First-principles data

* a-SiO2 functionalized with OH at 4.1 groups/nm², adsorbed product of the step O-H* + O-Hf(C5H5)(NMe2)2* → (O)2Hf(C5H5)(NMe2)* + HNMe2 (earlier: HfCp(NMe2)3 binds at O-H and loses NMe2 as HNMe2), coverage 0.69 per nm²: r2SCAN on r2SCAN+rVV10 geometries (remark: one small patch, and a learned potential made the glass; the surface is metastable, as it has a lower form; the product may have lower forms) vacuum level with the adsorbate relative to that of the adsorbate-free surface -0.73 eV